Calculated properties

We ran r2SCAN + SOC on monoclinic ScYNa2S4 (space group P2/m, monoclinic) and found that its valence spin splitting is 0.00 meV, its valence spin splitting coefficient α is 0.00 eV Å, its conduction spin splitting is 0.00 meV and its conduction spin splitting coefficient α is 0.00 eV Å.
When SrCoSi2 (space group Cmcm) is calculated with r²SCAN, the reflectance (450 nm) is 35 %, the reflectance (550 nm) is 37 %, the reflectance (633 nm) is 42 % and the reflectance (650 nm) is 44 %.
When Y2NiIr2 (space group C2/c) is calculated with r²SCAN, the volume is 19 Å³ per atom.
We ran r²SCAN on orthorhombic Pt6Pd5Ta (space group Immm, orthorhombic) and found that its unscreened plasma energy of free electrons is 4.16 eV, its least unscreened plasma energy over polarisations is 4.02 eV, its plasmonic quality −ε1/ε2 at 633 nm is 0.51, its sunlight absorbed by an opaque piece is 29 %, its daylight through a 10 nm film is 16 % and its width of hyperbolic range is 0.00 eV.
We ran r²SCAN on Sc2MgZnGa2 (space group P-6m2) and found that its energy of formation is -0.5 eV per atom.
We ran r2SCAN+rVV10 on monoclinic (C6H8N4)Cl2 (space group C2/m, monoclinic) and found that its nearest neighbours (H–N) is 1.04 Å, its nearest neighbours (C–H) is 1.08 Å, its nearest neighbours (C–N) is 1.34 Å and its nearest neighbours (H–Cl) is 2.04 Å.
When tetragonal Rh2HfMg (space group P4/mmm, tetragonal) is calculated with r²SCAN (remark: metallic, and in good metals electrons carry most of the heat), the bulk over shear modulus is 2.11, the longitudinal sound speed is 4.86 km/s, the transverse sound speed is 2.62 km/s, the mean sound speed is 2.92 km/s, the Debye temperature is 345 K and the minimum lattice thermal conductivity is 0.88 W/(m K).
When tetragonal YbCs3Br6 (space group P4_2/m, tetragonal) is calculated with r2SCAN+rVV10, the net moment is 0.0 μB per atom.
We ran r²SCAN on tetragonal Ir5Sc2GeB2 (space group P4/mbm, tetragonal) and found that its permittivity at 633 nm (ε1) is 15 and its permittivity at 633 nm (ε2) is 16.
When monoclinic C15H17BrN2O4 (space group P2_1, monoclinic) is calculated with r2SCAN+rVV10, the theoretical least direct gap is 4.65 eV.
We ran r²SCAN on tetragonal BiAuPd (space group I4mm, tetragonal) and found that its electrons per atom (filled shells, Pd 4d) is 9.4, its band centre from the Fermi level (filled shells, Pd 4d) is -2.68 eV, its electrons per atom (filled shells, Au 5d) is 9.7, its band centre from the Fermi level (filled shells, Au 5d) is -4.62 eV, its electrons per atom (filled shells, Bi 6s) is 1.9 and its band centre from the Fermi level (filled shells, Bi 6s) is -11.06 eV.
When orthorhombic Pt4AcCe2 (space group Immm, orthorhombic) is calculated with r²SCAN, the plasma frequency is 2.58 eV, the rms Fermi velocity is 2.09 ×10⁵ m/s, the resistivity times mean free path is 20.1 ×10⁻¹⁶ Ω m², the lowest plasma frequency is 2.49 eV, the highest plasma frequency is 2.69 eV and the resistivity times mean free path along best axis is 17.7 ×10⁻¹⁶ Ω m².